Simulation summary

ScIn2Al2GaN6 (#8) | SCAN | electron band mass: 0.22 mₑ
CsReN2F2 (#15) | PBE (remark: doubtful) | electron band mass: 0.50 mₑ
YScTaNbO8 (#3) | PBEsol (remark: doubtful) | electron band mass: 2.67 mₑ
Cs2MnH3F3 (#42) | PBEsol | electron band mass: 2.12 mₑ
Al4GaAsSb4 (Cm) | PBEsol | electron band mass: 0.21 mₑ
ScCl3 (R-3), sheet, 1 layer | r²SCAN+D3(BJ) | electron band mass: 2.25 mₑ
ordered AlSb0.75P0.25 (#215) | PBE+D3(BJ) | electron band mass: 0.20 mₑ
GeSiO4 (C2) | rSCAN | electron band mass: 0.61 mₑ
Ba2HfZrSO5 (#74) | PBE | electron band mass: 0.53 mₑ
K4Na2Al2AsP3 (Cm) | PBE | electron band mass: 0.19 mₑ
HfSnGeSiO8 (#5) | PBE | electron band mass: 0.73 mₑ
ScSbSe2Te (#160), isolated sheet, 1 layer | PBE+D3(BJ) | electron band mass: 0.12 mₑ
WMoSTeSe2 (#6) | PBE+D3(BJ) (remark: doubtful) | electron band mass: 0.54 mₑ
BaSrCeSnO6 (Pmmm) | PBEsol (remark: doubtful) | electron band mass: 8.94 mₑ
Li3VS4 (#215) | LAK | electron band mass: 2.27 mₑ
ScHO2 (#36), isolated sheet, 2 layers | r²SCAN+D3(BJ) | electron band mass: 0.91 mₑ
In3GaSe3S (#6) | PBE+D3(BJ) | electron band mass: 0.08 mₑ
In2Ga2AlAs2P3 (#8) | PBEsol+D3(BJ) | electron band mass: 0.07 mₑ
ordered AlP0.6As0.4 (#44) | PBE (remark: doubtful) | electron band mass: 0.34 mₑ
Si3Ge2Sn (#44) | r2SCAN | electron band mass: 0.27 mₑ
ScInSe3 (P3m1) | LDA | electron band mass: 0.16 mₑ
Sn2PtS4Se2 (C2/m) | r²SCAN+D3(BJ) | electron band mass: 0.36 mₑ
epsilon-MoO3, isolated sheet, 1 layer | r²SCAN+rVV10 | electron band mass: 0.66 mₑ
MoSeTe (#160), isolated sheet, 2 layers | PBE+D3(BJ) (remark: doubtful) | electron band mass: 0.64 mₑ